Calculated properties

Q: What does r2SCAN+rVV10 give for the reaction Hf(NMe2)4 → C8H23HfN4* + H* (by C-H scission; Hf(NMe2)4 = tetrakis(dimethylamido)hafnium) at a full inhibitor layer of 1,2,4-triazole (bound by triazole → C2H3N3*; 2.7 per nm²), less one molecule per cell, on clean W(110) surface (in-plane cell area 1.48 nm²)?
A: The reacting C-H distance at the transition state is 1.55 Å, the reacting H-W distance at the transition state is 1.78 Å and the reacting C-W distance at the transition state is 2.42 Å.